## rhombohedral chromium silicon telluride (CrSiTe3) (R-3, No. 148), nanosheet, 2 layers
hybrid DFT (HSE06) results
ionization energy: 5.34 eV

## orthorhombic Ge5Si (Imm2, No. 44), (0 1 0) surface, 18.1 Å film, hydrogen-capped
DFT-PBE results
distance between the film's outermost nuclei other than H: 16.05 Å
shortest distance between two atoms other than H: 2.418 Å

## CdI2-type tin diselenide, nanosheet, 1 layer
PBE+D3(BJ) results
electron affinity: 5.20 eV
experimental value: SnSe2 (P-3m1): electron affinity = 5.18 eV (n-type)

## tetragonal BiNa2Sn5 (I4/mmm, No. 139)
DFT-PBEsol results
theoretical band gap: 0.00 eV

## VTiO4 (Cmmm)
MACE-MPA-0 (machine-learned potential) results
volume: 10.6 Å³/atom

## monoclinic CrO6Te (Pm, No. 6)
hybrid DFT (HSE06) results
theoretical band gap: 2.37 eV

## monoclinic ordered Hf0.875Zr0.125C (C2/m, No. 12)
DFT-PBEsol results
remark: doubtful: it includes the strain energy of another functional's geometry
energy of formation: -1.00 eV/atom

## WMoO6 (Pmn21)
DFT (r2SCAN) results
theoretical band gap: 1.50 eV

## Y3C2I (P-3m1)
MACE-MPA-0 (machine-learned potential) results
remark: without LO-TO splitting
top optical phonon: 464 cm-1

## trigonal AgAuCuSn (P3m1, No. 156), (11-20) surface, 8.4 Å film
DFT (r2SCAN) results
remark: doubtful: it includes the strain energy of another functional's geometry
surface energy: 0.79 J/m2

## tetragonal ordered CdSe0.75Te0.25 (P4/mmm, No. 123)
DFT-PBEsol results
remark: doubtful: the average over energy may be far from the value at the Fermi level itself, and can even change the other way
density of states within about 0.4 eV of the Fermi level: 0.326 states/eV per atom

## hexagonal LiRh (P-6m2, No. 187), neutral Li vacancy, 36-atom cell, Li-rich
DFT-PBE results
remark: doubtful: it includes the strain energy of another functional's geometry
defect formation energy: 1.29 eV

## hexagonal ordered FeSe0.5Te0.5 (P-6m2, No. 187), (11-20) surface, 5.8 Å film
PW91 results
remark: doubtful: it includes the strain energy of another functional's geometry
surface energy: 0.72 J/m2

## trigonal GaSe3Y (P3m1, No. 156), nanosheet, 1 layer
CHGNet 0.3.0+D3(BJ) (machine-learned potential) results
cleavage energy: 0.31 J/m2

## zinc-blende ZnS, (1 1 0) surface, 9.5 Å film
rev-vdW-DF2 results
remark: doubtful: it includes the strain energy of another functional's geometry
surface energy: 0.61 J/m2

## Sc3B5As4P4 (Pm)
PET-OMat-S (machine-learned potential) results
remark: doubtful: the cell and its end members may not have kept one structure
energy of mixing from Sc3B5As8 and Sc3B5P8 in the Pm structure: -21.15 meV/atom